Calculated properties

* Ta₂W₂MoRu₅ [P2/m, No. 10], Mo_{Ru}× defect (next to 6 Ru, 4 Ta and 4 W), 30-site supercell: PBEsol density of states within about 0.4 eV of the Fermi energy 0.546 states/eV per atom